At the r²SCAN+D4 level, the (001) face of Rb2SbF5 in Cmcm, no. 63 (film thickness 13.6 Å) shows an ionization potential of 6.4 eV. At the DFT (LDA) level, the (001) surface of Tl2CdGeS4 in I-42m (6.5 Å film) shows an ionization potential of 5.6 eV. At the DFT-r2SCAN level, the (110) face of Ag2BiSbSe4 in Imma, no. 74 (film thickness 11.4 Å) shows an ionization potential of 4.7 eV. According to DFT-r2SCAN, the (010) face of SrHN in Pnma, no. 62 (film thickness 3.9 Å) has an ionization potential of 3.1 eV. At the PBEsol+D3(BJ) level, a slab cut parallel to the (010) plane of BeZnS2 (roughly 7 Å in thickness, a {110} face of the cubic parent, outermost sulfur substituted with tellurium) shows an ionization potential of 5.2 eV. According to DFT-HSE06, a nanosheet of Hf3ZrS8 has an ionization potential of 7.0 eV. At the DFT-r2SCAN level, a nanosheet of 4H-AgI (number of layers: 4) shows an ionization potential of 5.9 eV. At the DFT-HSE06 level, the (100) face of Sr2CoTcO6 in I4/m, no. 87 (film thickness 10.9 Å) (remark: not the ground state) shows an ionization potential of 5.6 eV.